Compound	Space group	System	observed	Method	E_form [eV per atom]
monoclinic Li₂Ni₂₃O₂₄	P2/m, no. 10	-	-	r2SCAN+U	-1.3
BaLaH2OF	P4/nmm	-	-	r2SCAN+rVV10	-2.4
tetragonal ZrTaRu₂SbTe	P4̄m2, no. 115	-	-	r2SCAN	-0.6
Lu3Fe5O12	Ia-3d	-	-	r2SCAN+U	-2.5
tetragonal K₃NaIr₈Zn₄Ge₈	P4mm, no. 99	-	-	r2SCAN+rVV10	-0.3
trigonal cadmium hydroxychloride	P3̄m1, no. 164	-	Cd(OH)Cl (P63mc): formation enthalpy -119 kcal/mol (298 K)	r2SCAN+rVV10	-1.3
CdSnSe2	Cmc21	-	-	r2SCAN	-0.6
tetragonal RaThSbS	P4/nmm, no. 129	-	-	r2SCAN+rVV10	-1.6
hexagonal NaLiGe₂N₂	P6₃/mmc, no. 194	-	-	r2SCAN+rVV10	-0.3
orthorhombic Ba₂PtAu₂	Cmcm, no. 63	-	-	r2SCAN	-0.8
triclinic Y₂(O₂)₃	P1̄, no. 2	-	-	r2SCAN	-2.3
orthorhombic Cs₂Cu₂SnS₄	Fddd, no. 70	-	-	r2SCAN	-0.8
rhombohedral ScTi₂Mo₂Tc₂	R3̄m, no. 166	-	-	r2SCAN	-0.3
orthorhombic LiCu₃SiSe₄	Pnma, no. 62	-	-	r2SCAN	-0.5
triclinic Nb₂Te₃SeI₄	P1, no. 1	-	-	r2SCAN+rVV10	-0.5
orthorhombic Hf₃Ni₂Si₃	Cmcm, no. 63	-	-	r2SCAN	-0.9
rhombohedral boron monoselenide	R3m, no. 160	-	-	r2SCAN+rVV10	-0.2
hexagonal lithium borocarbide	P6₃/mmc, no. 194	-	-	r2SCAN	-0.4
triclinic AgGaSi₃H₂Br₃	P1̄, no. 2	-	-	r2SCAN	-0.3
tetragonal Ni₉Be₂Ge₄	I4̄2m, no. 121	-	-	r2SCAN	-0.3
hexagonal erbium dichloride	P6₃/mmc, no. 194	-	-	vdW-DF-cx	-2.1
HfVSi2	Pbam	-	-	r2SCAN	-0.7
monoclinic Ag₂Cd₂AlV₃O₁₂	Cc, no. 9	-	-	PBEsol	-1.9
NaZnSiO2(BO3)	I4	-	-	r2SCAN	-2.3
MgZn7O8	P3m1	-	-	HSE06	-1.7
orthorhombic PaPt	Cmcm, no. 63	-	-	r2SCAN	-0.9
monoclinic Ca₂MgCrO₆	P2₁/c, no. 14	-	-	r2SCAN+U	-2.6
monoclinic Hf₆C₅H	C2/m, no. 12	no spin	-	r2SCAN	-1.0
trigonal BiGeTe₂	P3̄m1, no. 164	-	-	r2SCAN+rVV10	-0.1
tetragonal Cu₅Hg₂BeGe₂Te₁₀	I4̄2m, no. 121	-	-	r2SCAN	-0.2
LaTa2Ru3	R3m	-	-	r2SCAN	-0.1
cubic cerium trialuminide	Pm3̄m, no. 221	-	-	r2SCAN	-0.4